First-principles data

PBEsol at r2SCAN's lattice run on α-Al2O3 in R-3c, Ga on Al's site next to Si on Al's site, charge +1, C1 symmetry finished: average distance between the defect Si atom and 3 neighboring O atoms = 1.767 Å